First-principles data

| crystal | space group | case | functional | remark | result |
|---|---|---|---|---|---|
| SiF2 adsorbed on the Ir(100) surface | - | - | rev-vdW-DF2 | - | zero-point energy change on adsorption 0.06 eV; net Bader charge on the adsorbate 0.59 e; work function change on adsorption (one adsorbate per 1.19 nm²) 0.27 eV; highest harmonic wavenumber of the adsorbate 865 cm-1 |
| amorphous InGaZnO_x (In/Ga/Zn molar ratio 2/1/2) | - | In atom (bonded to 5 O at 2.15 to 2.27 Å), defect-free, quenched sample 6 | HSE06 on r2SCAN geometries | such values missed their lab check, which had only other elements; a learned potential made the glass | quadrupole coupling C_Q of ¹¹⁵In 207 MHz |
| hexagonal gallium(III) nitride | - | Li_Ga-F_i pair, net spin 1 μB at charge 0 and 0 μB at charge -1 | HISS | the same atoms are lower as another defect; such barriers missed their lab check, and real ones can be far lower | classical capture barrier from the configuration-coordinate curves (electron capture at charge 0) 0.91 eV; Marcus capture barrier (electron capture at charge 0) 0.82 eV; Marcus capture barrier (hole capture at charge -1) 0.10 eV |
| wurtzite aluminum nitride | - | Li_Al-V_N pair, charge -2, spin 1/2, about Cs symmetry, nucleus: N with 4 Al at 1.88 to 1.90 Å, 1.9 Å from the atom with the most spin | r2SCAN on HSE06 geometries | in a test radical the isotropic part was over 25% off the all-electron value | isotropic ¹⁴N hyperfine coupling a 18.8 MHz; axial ¹⁴N hyperfine coupling b (A∥ = a + 2b) 1.57 MHz |
| normal spinel magnesium aluminum oxide | - | Ru_Mg defect, with the pure elements as reservoirs | hybrid DFT (HSE06) | a hybrid suits this metal reservoir poorly; not checked against measurements | formation energy with Fermi level at valence band top (charge -1) 12.23 eV |
| α-cristobalite SiO2 (101) with silanol number α_OH = 4.9 nm⁻² (single silanols) | - | Hf atom (in a molecule with no bond to the surface; bonded to 12 C) of intact adsorbed HfCp2Me2, coverage 0.61 per nm² | r2SCAN ΔSCF on r2SCAN+rVV10 geometries | not checked against measurements; less sure for a transition metal in a compound | core-level Hf 4f7/2 binding-energy shift (relative to Hf bonded to 12 C in gaseous HfCp2Me2) -0.22 eV; initial-state part of the Hf 4f7/2 shift (relative to Hf bonded to 12 C in gaseous HfCp2Me2) 0.33 eV; final-state (screening) part of the Hf 4f7/2 shift (relative to Hf bonded to 12 C in gaseous HfCp2Me2) -0.55 eV |
| amorphous InGaZnO_x (In/Ga/Zn molar ratio 1/4/1) | - | O atom (neighbours Ga at 1.87 Å (which has 5 O), Ga at 1.90 Å (4 O), Ga at 1.90 Å (3 O); 2.95 Å from the defect) at an O vacancy with one H 2.3 Å away (charge 0; as H on metal; the missing O was bonded to 1 In and 2 Ga; the metals nearest to the vacant site are Ga at 1.7 Å, Ga at 2.0 Å, In at 2.2 Å, Zn at 3.1 Å and Ga at 3.2 Å) | HSE06 on r2SCAN geometries | a learned potential made the glass; this form is never the stable one in HSE06 | net s spin on the atom (in its PAW sphere) 0.008 electrons; net p spin on the atom (in its PAW sphere) 0.041 electrons |
| zinc-blende InP | F-43m | interstitial P, net spin 1 μB at charge 0 and 0 μB at charge -1 | HISS | such values missed their lab check | relaxation energy (charge 0, from the geometry of charge -1) 0.38 eV; Huang Rhys factor (charge 0, from the geometry of charge -1) 39; effective phonon energy (charge 0, along the 0/-1 configuration coordinate) 9 meV; relaxation energy (charge -1, from the geometry of charge 0) 0.36 eV; Huang Rhys factor (charge -1, from the geometry of charge 0) 26; effective phonon energy (charge -1, along the 0/-1 configuration coordinate) 13 meV |